r²SCAN gives In2GaAl2As5 (Imm2) a formation energy per atom of -0.48 eV atom⁻¹.

LDA gives tantalum phosphide (TaP) (I4_1md, #109) a formation energy per atom of -1.05 eV atom⁻¹.

SevenNet-0 (machine-learned potential) predicts that La2Li3Ru (R-3m, #166) has a formation energy per atom of -0.09 eV atom⁻¹.

PBEsol gives Al7As8Ga (P3m1, #156) a formation energy per atom of -0.42 eV atom⁻¹.

When ZnSnP2 (I-42d) is measured, the formation enthalpy is -86.6 kJ/mol, or -0.224 eV/atom. PET-MAD-S 1.6 (machine-learned potential) gives chalcopyrite zinc tin phosphide (I-42d, #122) a formation energy per atom of -0.28 eV atom⁻¹.

LDA gives InNi4Y (F-43m, #216) a formation energy per atom of -0.44 eV atom⁻¹.

r2SCAN+D3(BJ) gives Ag3La2Pt4Zn (C222, #21) a formation energy per atom of -0.66 eV atom⁻¹.

r²SCAN gives Ag4S5Se3Si2Zn2 (P1, #1) a formation energy per atom of -0.56 eV atom⁻¹.